1. TlSbTeSe (#160): r2SCAN+rVV10 total magnetic moment per atom 0.00 μ_B/atom
2. Li2TlN (Fm-3m): r²SCAN total magnetic moment per atom 0.00 μ_B/atom
3. Li3PaO4 (P2/c): r²SCAN total magnetic moment per atom 0.00 μ_B/atom
4. NaGa2F7 (#139): r²SCAN total magnetic moment per atom 0.00 μ_B/atom
5. SrGeN2 (#14): GGA-PBE total magnetic moment per atom 0.00 μ_B/atom
6. B3 MgSe: r2SCAN+rVV10 total magnetic moment per atom 0.00 μ_B/atom
7. CsAuCl2 (#123): r2SCAN+rVV10 total magnetic moment per atom 0.00 μ_B/atom
8. IrF3 (#167): r2SCAN+rVV10 total magnetic moment per atom 0.00 μ_B/atom
9. Cs2WBr6 (Fm-3m): r2SCAN+rVV10 total magnetic moment per atom 0.00 μ_B/atom
10. ordered Cs1.5Li2.5Ge (#164): r²SCAN total magnetic moment per atom 0.00 μ_B/atom
11. RbNbN2 (#122): GGA-PBE total magnetic moment per atom 0.00 μ_B/atom
12. LiNiSn (#129): r²SCAN total magnetic moment per atom 0.00 μ_B/atom
13. CaPd2 (#194): r²SCAN total magnetic moment per atom 0.00 μ_B/atom
14. MgTi2O2(PO4)2 (P21/c): r²SCAN total magnetic moment per atom 0.00 μ_B/atom
15. WMo2Te6 (#8): r2SCAN+rVV10 total magnetic moment per atom 0.00 μ_B/atom
16. BaAg4TeSe2 (#166): r2SCAN+rVV10 total magnetic moment per atom 0.00 μ_B/atom
17. CsTl4F5 (#87): GGA-PBE total magnetic moment per atom 0.00 μ_B/atom
18. KCuMnF7 (#74): r2SCAN+U total magnetic moment per atom 0.00 μ_B/atom
19. Tb2NiSb4 (#115): r²SCAN (remark: 4f moments left out) total magnetic moment per atom 0.00 μ_B/atom
20. BaCuScSe3 (#11): HSEsol total magnetic moment per atom 0.00 μ_B/atom
21. GdMg4Pd5 (#83): r²SCAN total magnetic moment per atom 0.00 μ_B/atom
22. Na2LiScO2(N3)2 (#8): r2SCANh total magnetic moment per atom 0.00 μ_B/atom
23. Na2FeCuAs2 (#115): r²SCAN total magnetic moment per atom 0.00 μ_B/atom
24. Lu6VSb2 (#189): GGA-PBE total magnetic moment per atom 0.00 μ_B/atom